[r²SCAN shifted to the HSE06 gap] monoclinic Li4RuTcO6 in C2: long-wavelength index of refraction = 2.44, high-frequency dielectric constant = 5.97, n(589 nm) = 2.80, long-wavelength birefringence = 0.627, birefringence Δn at 589 nm = 0.930, photon energy hν at the 1 per micron onset of direct absorption = 2.15 eV
[r²SCAN shifted to the HSE06 gap] tetragonal ReAlGe in I4mm: long-wavelength index of refraction = 4.21, high-frequency dielectric constant = 17.8, n(589 nm) = 4.82, long-wavelength birefringence = 0.186, birefringence Δn at 589 nm = 1.101, photon energy hν at the 1 per micron onset of direct absorption = 1.15 eV
[r²SCAN shifted to the HSE06 gap] trigonal Cs3Na(CO3)2 in P-3m1: long-wavelength index of refraction = 1.61, high-frequency dielectric constant = 2.59, n(589 nm) = 1.62, long-wavelength birefringence = 0.096, birefringence Δn at 589 nm = 0.102, Abbe number = 59
[r²SCAN+rVV10 shifted to the HSE06 gap] triclinic C15H11BrO3S in P-1: long-wavelength index of refraction = 1.85, high-frequency dielectric constant = 3.41, n(589 nm) = 1.91, long-wavelength birefringence = 0.253, birefringence Δn at 589 nm = 0.295, Abbe number = 17
[r²SCAN+U shifted to the HSE06 gap] orthorhombic RbSr2CoO4 in Cmcm: long-wavelength index of refraction = 1.83, high-frequency dielectric constant = 3.36, n(589 nm) = 1.89, long-wavelength birefringence = 0.113, birefringence Δn at 589 nm = 0.140, Abbe number = 19
[r²SCAN+U shifted to the HSE06 gap] monoclinic TiV2O6 in Cm: long-wavelength index of refraction = 2.33, high-frequency dielectric constant = 5.45, n(589 nm) = 2.46, long-wavelength birefringence = 0.265, birefringence Δn at 589 nm = 0.321, photon energy hν at the 1 per micron onset of direct absorption = 2.64 eV
[r²SCAN+rVV10 shifted to the HSE06 gap] InPuSn2Cl8 in P-1: long-wavelength index of refraction = 1.93, high-frequency dielectric constant = 3.73, n(589 nm) = 1.98, long-wavelength birefringence = 0.070, birefringence Δn at 589 nm = 0.075, Abbe number = 24
[r²SCAN+rVV10 shifted to the HSE06 gap] monoclinic C10H8O6Pb in C2/c: long-wavelength index of refraction = 1.81, high-frequency dielectric constant = 3.29, n(589 nm) = 1.85, long-wavelength birefringence = 0.136, birefringence Δn at 589 nm = 0.154, Abbe number = 30
[r²SCAN+rVV10 shifted to the HSE06 gap] tetragonal Na2FeSnS4 in I-4: long-wavelength index of refraction = 2.15, high-frequency dielectric constant = 4.62, n(589 nm) = 2.33, long-wavelength birefringence = 0.065, birefringence Δn at 589 nm = 0.055, photon energy hν at the 1 per micron onset of direct absorption = 2.56 eV
[r²SCAN shifted to the HSE06 gap] cubic TiIrCuSn in F-43m: long-wavelength index of refraction = 4.67, high-frequency dielectric constant = 21.8, n(589 nm) = 5.94, photon energy hν at the 1 per micron onset of direct absorption = 1.49 eV, calculated excess of the optical onset over the energy gap = 0.66 eV, photon energy hν at the 10 per micron onset of direct absorption = 1.60 eV
[r²SCAN+rVV10 shifted to the HSE06 gap] monoclinic CsAgYCl5 in C2/c: long-wavelength index of refraction = 1.72, high-frequency dielectric constant = 2.95, n(589 nm) = 1.75, long-wavelength birefringence = 0.036, birefringence Δn at 589 nm = 0.040, Abbe number = 37
[r²SCAN shifted to the HSE06 gap] rhombohedral NaBa3TaO6 in R-3c: long-wavelength index of refraction = 1.94, high-frequency dielectric constant = 3.75, n(589 nm) = 1.98, long-wavelength birefringence = 0.010, birefringence Δn at 589 nm = 0.009, Abbe number = 35
[r²SCAN shifted to the HSE06 gap] monoclinic TlBa2PaO6 in C2/m: long-wavelength index of refraction = 2.07, high-frequency dielectric constant = 4.29, n(589 nm) = 2.13, long-wavelength birefringence = 0.025, birefringence Δn at 589 nm = 0.027, Abbe number = 27
[r²SCAN shifted to the HSE06 gap + SOC] Sr3BiI3 in Pm-3m: long-wavelength index of refraction = 2.32, high-frequency dielectric constant = 5.37, n(589 nm) = 2.58, photon energy hν at the 1 per micron onset of direct absorption = 1.39 eV, calculated excess of the optical onset over the energy gap = 0.02 eV, photon energy hν at the 10 per micron onset of direct absorption = 2.16 eV
[r²SCAN+rVV10 shifted to the HSE06 gap] monoclinic C2H3ClCu2N4S in C2/c: long-wavelength index of refraction = 1.92, high-frequency dielectric constant = 3.68, n(589 nm) = 1.98, long-wavelength birefringence = 0.200, birefringence Δn at 589 nm = 0.225, Abbe number = 19
[r²SCAN+rVV10 shifted to the HSE06 gap] C14H15N3 in P-1: long-wavelength index of refraction = 1.88, high-frequency dielectric constant = 3.52, n(589 nm) = 1.96, long-wavelength birefringence = 0.557, birefringence Δn at 589 nm = 0.580, photon energy hν at the 1 per micron onset of direct absorption = 1.98 eV
[r²SCAN+U+rVV10 shifted to the HSE06 gap] RbNiBr3 in P63/mmc: long-wavelength index of refraction = 1.88, high-frequency dielectric constant = 3.53, n(589 nm) = 1.93, long-wavelength birefringence = 0.026, birefringence Δn at 589 nm = 0.028, Abbe number = 22
[r²SCAN shifted to the HSE06 gap] monoclinic SrGaH4I in C2/m: long-wavelength index of refraction = 1.90, high-frequency dielectric constant = 3.60, n(589 nm) = 1.95, long-wavelength birefringence = 0.012, birefringence Δn at 589 nm = 0.010, Abbe number = 24
[r²SCAN+rVV10 shifted to the HSE06 gap] orthorhombic LiBaAuSe2 in Cmme: long-wavelength index of refraction = 2.60, high-frequency dielectric constant = 6.76, n(589 nm) = 2.90, long-wavelength birefringence = 0.124, birefringence Δn at 589 nm = 0.189, photon energy hν at the 1 per micron onset of direct absorption = 1.97 eV
[r²SCAN+rVV10 shifted to the HSE06 gap] tetragonal Ca8AuSb5 in I-4: long-wavelength index of refraction = 3.38, high-frequency dielectric constant = 11.4, n(589 nm) = 3.67, long-wavelength birefringence = 0.111, birefringence Δn at 589 nm = 0.557, photon energy hν at the 1 per micron onset of direct absorption = 1.35 eV
[r²SCAN+rVV10 shifted to the HSE06 gap] C11H9BrN2O2 in P-1: long-wavelength index of refraction = 1.85, high-frequency dielectric constant = 3.41, n(589 nm) = 1.92, long-wavelength birefringence = 0.535, birefringence Δn at 589 nm = 0.640, Abbe number = 16
[r²SCAN shifted to the HSE06 gap] tetragonal LaOF: long-wavelength index of refraction = 1.80, high-frequency dielectric constant = 3.24, n(589 nm) = 1.82, long-wavelength birefringence = 0.043, birefringence Δn at 589 nm = 0.046, Abbe number = 52
[r²SCAN+rVV10 shifted to the HSE06 gap] rhombohedral Rb3Ce3ZrSe8 in R-3m: long-wavelength index of refraction = 2.13, high-frequency dielectric constant = 4.53, n(589 nm) = 2.22, long-wavelength birefringence = 0.153, birefringence Δn at 589 nm = 0.195, photon energy hν at the 1 per micron onset of direct absorption = 2.72 eV
[r²SCAN+rVV10 shifted to the HSE06 gap] cubic Fr2TlBiI6 in Fm-3m: long-wavelength index of refraction = 2.45, high-frequency dielectric constant = 6.01, n(589 nm) = 3.04, photon energy hν at the 1 per micron onset of direct absorption = 1.53 eV, calculated excess of the optical onset over the energy gap = 0.03 eV, photon energy hν at the 10 per micron onset of direct absorption = 2.23 eV
[r²SCAN+rVV10 shifted to the HSE06 gap] monoclinic Na2CeUSe4 in P2/m: long-wavelength index of refraction = 2.60, high-frequency dielectric constant = 6.74, n(589 nm) = 2.19, long-wavelength birefringence = 0.506, birefringence Δn at 589 nm = 0.315, photon energy hν at the 1 per micron onset of direct absorption = 1.20 eV
[r²SCAN shifted to the HSE06 gap + SOC] triclinic C10H10Br6N2O2U in P-1: long-wavelength index of refraction = 1.80, high-frequency dielectric constant = 3.24, n(589 nm) = 1.85, long-wavelength birefringence = 0.281, birefringence Δn at 589 nm = 0.312, Abbe number = 21
[r²SCAN shifted to the HSE06 gap + SOC] tetragonal Cs2RbAu3 in P4/mmm: long-wavelength index of refraction = 2.52, high-frequency dielectric constant = 6.34, n(589 nm) = 3.14, long-wavelength birefringence = 0.033, birefringence Δn at 589 nm = 0.079, photon energy hν at the 1 per micron onset of direct absorption = 1.54 eV
[r²SCAN+rVV10 shifted to the HSE06 gap] triclinic C12H15ClN4O7 in P-1: long-wavelength index of refraction = 1.85, high-frequency dielectric constant = 3.43, n(589 nm) = 2.07, long-wavelength birefringence = 0.501, birefringence Δn at 589 nm = 0.896, photon energy hν at the 1 per micron onset of direct absorption = 2.28 eV
[r²SCAN shifted to the HSE06 gap] orthorhombic PtSnO4 in Cmmm: long-wavelength index of refraction = 2.32, high-frequency dielectric constant = 5.39, n(589 nm) = 2.42, long-wavelength birefringence = 0.268, birefringence Δn at 589 nm = 0.293, photon energy hν at the 1 per micron onset of direct absorption = 2.87 eV
[r²SCAN shifted to the HSE06 gap] monoclinic Ca5N2Se2 in C2/m: long-wavelength index of refraction = 2.30, high-frequency dielectric constant = 5.29, n(589 nm) = 2.52, long-wavelength birefringence = 0.065, birefringence Δn at 589 nm = 0.064, photon energy hν at the 1 per micron onset of direct absorption = 2.43 eV
[r²SCAN+U shifted to the HSE06 gap] Pb2Mn2CrO9 in P-1: long-wavelength index of refraction = 2.42, high-frequency dielectric constant = 5.88, n(589 nm) = 2.59, long-wavelength birefringence = 0.106, birefringence Δn at 589 nm = 0.128, Abbe number = 9.7
[r²SCAN+rVV10 shifted to the HSE06 gap] monoclinic Rb3PrPm2S6 in C2/m: long-wavelength index of refraction = 2.16, high-frequency dielectric constant = 4.66, n(589 nm) = 2.27, long-wavelength birefringence = 0.105, birefringence Δn at 589 nm = 0.133, Abbe number = 14